DFT results

[r2SCAN meta-GGA] NaYCu₂P₂ (space group P3̄m1): electrons per atom (filled shells, Y 4d) = 2.1, electrons per atom (filled shells, Cu 3d) = 9.7, band centre from the Fermi level (filled shells, Cu 3d) = -3.55 eV, electrons per atom (filled shells, P 3p) = 4.3, band centre from the Fermi level (filled shells, P 3p) = -3.50 eV
[r2SCAN+U shifted to the HSE06 gap] Ca₃Fe₂(SeO₃)₆ (space group R3̄c): refractive index at long wavelengths = 1.90, electronic permittivity = 3.62, refractive index at 589 nm = 1.96, birefringence at long wavelengths = 0.121, birefringence at 589 nm = 0.132, Abbe number = 22
[HSE06 hybrid DFT] Cs3Mg2PuBr9 (space group P-3m1): computed least direct gap = 0.89 eV
[r2SCAN meta-GGA] Pd6SnB2 (space group C2/m): interband ε2 (0.5 eV) = 46, interband ε2 (0.75 eV) = 23, interband ε2 (1 eV) = 19, interband ε2 (1.25 eV) = 16, interband ε2 (1.5 eV) = 14, interband ε2 (2 eV) = 13
[r2SCAN meta-GGA] LaYAu₂Si₂ (space group P3̄m1): shear modulus = 51.4 GPa, Young's modulus = 132 GPa, Poisson ratio = 0.28, density = 8.54 g/cm³, hydrostatic bulk modulus = 96.3 GPa, universal anisotropy index = 0.46
[r2SCAN+U] BaMn2O3 (space group Immm): quadrupole coupling size (Mn) = 18.8 MHz, highest NQR line (Mn) = 5.51 MHz
[r2SCAN+rVV10] Y₂IrTe (space group R3̄m): shear modulus = 36.7 GPa, Young's modulus = 95.2 GPa, Poisson ratio = 0.30, density = 7.89 g/cm³, hydrostatic bulk modulus = 78.0 GPa, universal anisotropy index = 1.1
[r2SCAN meta-GGA] Cu2ZrF8 (space group I222): electron density of states mass = 30 m_e, effective density of conduction states at 300 K = 4.2e+21 per cm³, distance to the next conduction band of its spin = 0.00 eV, hole mass = 24 m_e, hole density of states mass = 15 m_e, effective density of valence states at 300 K = 1.5e+21 per cm³
[r2SCAN meta-GGA] LaMg₂Zn (space group F4̄3m): reflectance (450 nm) = 69 %, reflectance (550 nm) = 63 %, reflectance (633 nm) = 59 %, reflectance (650 nm) = 59 %
[r2SCAN meta-GGA] PdPt₆Cu₅ (space group P2/m): mean interband ε2 from 800 to 2500 nm = 50
[r2SCAN meta-GGA] U₆Co₁₂Ge₄C (space group Im3̄m): quadrupole coupling size (Ge) = 6.64 MHz, highest NQR line (Ge) = 1.11 MHz, field gradient Vzz (C) = 0.00 ×10²¹ V/m²
[r2SCAN meta-GGA] TlCaIO₆ (space group P3̄1c): nearest neighbours (I–O) = 1.89 Å, nearest neighbours (Tl–O) = 2.25 Å, nearest neighbours (Ca–O) = 2.40 Å
[r2SCAN meta-GGA] ZrPdCuAl (space group P6₃mc): reflectance (450 nm) = 51 %, reflectance (550 nm) = 47 %, reflectance (633 nm) = 43 %, reflectance (650 nm) = 42 %
[r2SCAN meta-GGA] ordered LaAg₂In₀.₅Ga₁.₅ (space group P4̄m2): unscreened plasma energy of free electrons = 4.89 eV, least unscreened plasma energy over polarisations = 4.41 eV, lowest plasmon = 11.62 eV, plasmonic quality −ε1/ε2 at 633 nm = 0.50, sunlight absorbed by an opaque piece = 37 %, daylight through a 10 nm film = 35 %
[r2SCAN meta-GGA] Sc₂WRh₉ (space group P4/mmm): resistivity times mean free path along worst axis = 11.6 ×10⁻¹⁶ Ω m²
[r2SCAN meta-GGA] NiAuGa₄ (space group P4/mmm): width of hyperbolic range = 0.00 eV, mean interband ε2 from 800 to 2500 nm = 34